Calculated properties

At the r²SCAN+rVV10 with HSE06 band edges level, Pm-3m TbMg(111) on Pnma SnSe(100) (remark: this method failed a lab check: a barrier's change between two metals on one substrate; 4f levels left out) shows an n-SBH of 0.08 eV and a p-SBH of 0.90 eV.
According to r²SCAN+rVV10 with HSE06 band edges, SiO2(100) [P41212] with a TaGe2(10-10) [P6222] overlayer (remark: this method failed a lab check: a barrier's change between two metals on one substrate) has an n-SBH of 3.38 eV and a p-SBH of 4.18 eV.
At the r²SCAN+rVV10 with HSE06 band edges level, PbZrO3(100) [Pbam] with a Mo3Ga(110) [Pm-3n] overlayer (remark: this method failed a lab check: a barrier's change between two metals on one substrate) shows an n-SBH of 1.35 eV and a p-SBH of 2.18 eV.
According to r2SCAN, ScPt3 on Ge(110) has an interface energy of 0.11 J/m².
According to r²SCAN+rVV10, a MgSiN2(100) [Pna21]/SrTiO3(110) [Pm-3m] stack has a work per unit area to separate the interface into two free surfaces of 1.97 J/m², a minimum distance across the interface d_min of 1.66 angstrom and an interface dipole of 0.61 eV.
According to r²SCAN+rVV10, a Ba2Bi2O5(10-1) [P21/c]/AlP(110) [F-43m] stack has a work per unit area to separate the interface into two free surfaces of 0.49 J/m², a minimum distance across the interface d_min of 1.77 angstrom and an interface dipole of -1.42 eV.
According to r²SCAN+rVV10, a Co2AlSi2(01-11) [P-3m1]/HfMo2(100) [Fd-3m] stack has a work per unit area to separate the interface into two free surfaces of 4.30 J/m², a minimum distance across the interface d_min of 2.38 angstrom and a work function of Co2AlSi2 minus that of HfMo2 of 0.87 eV.
According to r²SCAN+rVV10, a Tl(0001) [P63/mmc]/NiAl(111) [Pm-3m] stack has a work per unit area to separate the interface into two free surfaces of 1.88 J/m², a minimum distance across the interface d_min of 2.58 angstrom and a work function of Tl minus that of NiAl of -0.77 eV.